At the r2SCAN level, intermetallic GdRu₂Al₁₀ [Cmcm, orthorhombic] shows a formation energy of -0.56 eV/atom.

According to r2SCAN+U+rVV10, copper plutonium chloride (Cu₂PuCl₈) [P1̄, triclinic] has a formation energy of -1.28 eV/atom.

According to r2SCAN, zirconium lead germanide (Zr₅Pb₃Ge) [P6₃/mcm, hexagonal] has a formation energy of -0.57 eV/atom.

According to r2SCAN, intermetallic Ti₃CoPd₂ [P4/mmm, tetragonal] has a formation energy of -0.48 eV/atom.

At the r2SCAN+U level, 15R-BaMnO3 [R-3m] shows a formation energy of -2.54 eV/atom.

At the r2SCAN level, intermetallic Zr₆AlSn [P6̄m2, hexagonal] shows a formation energy of -0.34 eV/atom.

At the r2SCAN+rVV10 level, C24H28Ni2 [P-1] shows a formation energy of 0.00 eV/atom.

At the r2SCAN level, nickel iron chromium sulfide (NiFeCr₄S₈) [F4̄3m, cubic] shows a formation energy of -0.92 eV/atom.

At the r2SCAN level, SrCaNF [R3m, rhombohedral] shows a formation energy of -2.10 eV/atom.

At the r2SCAN level, cerium manganese boride (Ce₅Mn₂B₆) [R3̄m, rhombohedral] shows a formation energy of -0.44 eV/atom.

According to r2SCAN, lanthanum rhodium aluminum silicide (La₂Rh₃AlSi₄) [P4̄m2, tetragonal] has a formation energy of -0.96 eV/atom.

At the r2SCAN level, strontium rhodium germanide (Sr₂Rh₃Ge) [R3̄m, rhombohedral] shows a formation energy of -0.53 eV/atom.

At the r2SCAN+rVV10 level, KTiPSe5 [C2/m] shows a formation energy of -0.89 eV/atom.

At the r2SCAN level, Na₄P₄O₈N₄H₄·2H₂O [C2/c, monoclinic] shows a formation energy of -1.54 eV/atom.

At the r2SCAN+rVV10 level, NiSe₂Cl [C2/m, monoclinic] shows a formation energy of -0.45 eV/atom.

According to r2SCAN+rVV10, K2PbCl4F2 [C2/m] has a formation energy of -1.93 eV/atom.